DFT results

the Rh₂Pt₃ (110) surface (I4/mmm) (7.7-Å-thick slab) was studied in BEEF-vdW, where its DOS near EF (about ±0.2 eV) equals 1.737 states/eV per atom.

WS2O (P6/mmm) was studied in PET-MAD-S 1.6 (machine-learned potential), where its modulus of rigidity (Hill average) equals 66.51 GPa, its E_VRH equals 165.3 GPa, its elastic tensor component C11 equals 199.8 GPa, its elastic tensor component C12 equals 56.10 GPa, its elastic tensor component C13 equals 18.04 GPa and its elastic tensor component C33 equals 410.0 GPa.